DFT results

| compound | case | theory | result |
|---|---|---|---|
| [Ag(C2HO4)(H2O)2] dissolved in water | distorted T-shaped, singlet, ligand bound by 1 carboxyl O, protonated at carboxyl O; ligand, in any protonation state: oxalate | B3LYP-D4/C-PCM with no outer waters | bond length from Ag to the ligand's carboxyl O 2.213 Å; shortest bond length from Ag to water 2.249 Å; longest bond length from Ag to water 2.553 Å |
| [Ag(C3H2O4)2]³⁻(aq) | linear, singlet, ligand bound by 2 carboxyl O; ligand, in any protonation state: malonate | B3LYP-D4/C-PCM with no outer waters | bond length from Ag to the ligand's carboxyl O 2.130 Å |